Calculated properties

hcp copper (20-21) surface (space group P63/mmc, #194) by r2SCAN+rVV10 -> work function 4.73 eV; vs experimental value: Cu (Fm-3m): work function 4.7 eV (photoelectric)
orthorhombic WFeB (103) surface (space group Pnma, #62) by r2SCAN -> work function 4.54 eV
Mn3Ga2Al2 (space group C2/m), (112) surface by r2SCAN -> work function 4.41 eV
orthorhombic La3ZnO (130) surface (space group Cmcm, #63) by r2SCAN+rVV10 -> work function 2.78 eV
cubic calcium dodecaboride (CaB12) (space group Fm-3m, #225), (311) slab by r2SCAN+rVV10 -> work function 3.86 eV
orthorhombic UPtZn (210) surface (space group Pnma, #62) by r2SCAN -> work function 3.48 eV
tetragonal La2SbO2 (101) surface (space group I4/mmm, #139) by r2SCAN -> work function 3.66 eV
tetragonal LuAgSb2 (001) surface (space group P4/nmm, #129) by r2SCAN -> work function 4.79 eV